First-principles data

Ge5Si10C [No. 156], +1% biaxial strain in the (0001) plane; HSE06; DOS near E_F (about ±0.4 eV): 0.027 states/eV per atom
C10HgMn2O10 [No. 2]; rVV10; wavenumber of the lowest-lying optical phonon at the Brillouin zone centre (negative if imaginary): 45.86 cm⁻¹
LiHS (lithium hydrogen sulfide) [No. 26]; PBEsol; CBM effective mass: 0.47 m_e
HfNa2Cs2S4 [No. 21]; r2SCAN; heat of formation: -1.6 eV/atom
Nb2VPt [P42/mmc], spins alternating (001) planes; HSEsol; total magnetic moment per atom: 0.0 μ_B/atom
CuAuPd6 [No. 123]; HSE06; elastic stiffness constant C44: 55.17 GPa; ν_H: 0.394; longitudinal wave velocity of the polycrystalline aggregate: 4.155 km s⁻¹; polycrystalline shear wave velocity: 1.740 km s⁻¹; θ_D from elastic constants: 238.1 K
Nb3Se4 [No. 176]; r2SCAN; heat of formation: -1.0 eV/atom
InScLa2O6 [No. 14]; r2SCAN; V/N: 14 Å³/atom